Computed values

Compound & Space group & System & Theory & Remark & Result \\
\hline
monoclinic hafnium dioxide & P2$_{1}$/c & nearest-neighbor $\mathrm{N_{O}}$–$\mathrm{Y_{Hf}}$ pair, charge +3, spin 1/2, on the O site with 3 Hf at a mean 2.08 Å, about C1 symmetry, nucleus: O with 1 N at 1.34 Å, 2 Hf at 2.20 to 2.49 Å and 1 Y at 2.30 Å, 1.34 Å from the atom with the most spin & r2SCAN on HSE06 geometries & in a test radical the isotropic part was over 25% off the all-electron value & ¹⁷O isotropic hyperfine coupling constant -27.4 MHz; anisotropic ¹⁷O hyperfine coupling constant b (A∥ = a + 2b) -29.7 MHz \\
beta-gallia & C2/m & nearest-neighbor $\mathrm{Fe_{Ga}}$–$\mathrm{H_{i}}$ pair, charge 0, spin 2, on the Ga site with 6 O at a mean 2.00 Å, about C1 symmetry, nucleus: O with 3 Ga at 1.84 to 2.03 Å and 1 Fe at 2.17 Å, 2.17 Å from the atom with the most spin & PBEsol on HSE06 geometries & - & ¹⁷O isotropic hyperfine coupling constant -11.0 MHz; anisotropic ¹⁷O hyperfine coupling constant b (A∥ = a + 2b) -2.60 MHz; site spin magnetisation (Voronoi-cell integration) 0.060 electrons \\